LDA gives strontium tin oxide (SrSnO3) in R-3c (remark: doubtful: it includes the strain energy of another functional's geometry) a formation enthalpy of -2.6 eV/atom.

r²SCAN+D3(BJ) predicts that Mg4ZnS5 in I4/m has a formation enthalpy of -1.6 eV/atom.